Compound, Space group, Case, Method, Remark, Workfunction [eV]
Ti5MnPt6(001) surface, "Immm, #71", 11.8 Å thick film, BEEF-vdW, doubtful, 4.48